At the r²SCAN level, Cu$_{2}$Te$_{2}$O$_{5}$Br$_{2}$ (P$\bar{4}$) shows a single-crystal elastic constant C16 of 6.3 GPa.